According to vdW-DF2, FeSi-type CoSi (ε_[111] = +1.5%, uniaxial) has a V/N of 12 Å3/atom.
According to rVV10, Hf2S4Se4TiZr (P1) has an E_form of -1.4 eV atom⁻¹.
At the r2SCAN meta-GGA level, Al2N6Sc3Y (P2/m) shows an electron effective mass of 0.28 mₑ.
According to r2SCAN+rVV10, CrS2 (P-3m1) has a V/N of 17 Å3/atom.
According to HSE06 hybrid DFT, Li4Mg2Cd2BiSb3 (Fmm2) has a calculated E_g of 1.3 eV.
At the GGA-PBEsol level, Mo2NbSi6 (C222) ((001) plane strained biaxially by +2%, remaining dimensions unchanged) shows a lowest optical-branch frequency at the BZ center (negative for an imaginary mode) of 173.3 cm⁻¹.
At the HSE06 hybrid DFT level, Br3I2In3Tl2 (C2/m) shows a calculated E_g of 1.8 eV.
According to rMGGAC, BaIrNiO6Sr (F-43m) has a maximum local spin moment of 1.778 μB.
According to r2SCAN meta-GGA, Ga2InPSb2 (P3m1) (external pressure of 4 GPa) has an electronic density of states near the Fermi level (within about 0.2 eV) of 0.070 states/eV per atom.
At the SCAN level, Pd3W (I4/mmm) (ε_[110] = -1%, uniaxial) shows an electronic density of states near the Fermi level (within about 0.2 eV) of 0.571 states/eV per atom and an average band velocity magnitude at E_F of 4.464 10⁵ m/s.
According to DFT-LDA, AuCuGa2Se2Te2 (C2) has a highest Γ-point phonon frequency of the simulation cell of 245.0 cm⁻¹.
According to rev-vdW-DF2, BN (P-6m2) (ε_[1-100] = -4.5%, uniaxial) has a lowest optical-branch frequency at the BZ center (negative for an imaginary mode) of 41.49 cm⁻¹.
According to DFT-LDA, Al3FeIr2 (P4/mmm) has an E_form of -0.8 eV atom⁻¹.
According to PET-OMat-S (machine-learned potential), Gd3SeTe2 (P-3m1) (remark: not the ground state) has a bulk elastic modulus of 58 GPa.
According to PET-OMat-S (machine-learned potential), As2CdMgP2Sn2 (P1) (ε_[100] = +1.5%, uniaxial) has a ΔE vs. the undeformed cell of 0.902 meV per atom and a uniaxial stress (+ tensile, − compressive) of 0.700 GPa.
At the OFR2 level, TaAl (P4/nmm) shows a V/N of 17 Å3/atom.